First-principles data

ZrSSe, 2D sheet, two monolayers in the same orientation, sulfur above zirconium | r²SCAN+rVV10 (remark: doubtful) | electron affinity 5.4 eV
calcium chloride CaCl2, 2D sheet, two monolayers in the same orientation, chlorine above calcium | PBE+D3(BJ) | electron affinity 2.5 eV
WSeTe, 2D sheet | DFT-HSE06 (remark: doubtful) | electron affinity 3.0 eV
platinum selenide PtSe2, 2D sheet | DFT (LDA) | electron affinity 4.5 eV
SnSb2Te4, sheet | HSE06@PBE | electron affinity 4.1 eV
Ge2Sb2S5, sheet, two layers, parallel, S over a deeper S | PBE0@PBE | electron affinity 4.5 eV
SnS2, sheet, two layers, turned 180°, S over S | HSE06+D3(BJ) | electron affinity 5.0 eV
bismuth telluride Bi2Te3, 2D sheet, bilayer, one layer rotated by 180°, Te directly above Te | RPBE+D3 | electron affinity 4.2 eV